| crystal | case | theory | remark | Ir-N separation at the saddle point for the dissociating bond [Å] | transition-state imaginary-mode wavenumber with immobile slab atoms, sign dropped [cm^-1] | net charge on the adsorbate at the saddle point (Bader partitioning) [e] | zero-point vibrational energy correction to the forward reaction barrier [eV] |
|---|---|---|---|---|---|---|---|
| reaction Ir(Me-amd)(CO)2* → Ir(CO)2* + Me-amd* on Ir(111) precovered with 5.6 CO per nm² | 1.61 nm² cell, Me-amd: N,N'-dimethylacetamidinate | rev-vdW-DF2 | a lower path may have been missed; DFT didn't follow the whole path | 3.07 | 122 | -0.17 | -0.01 |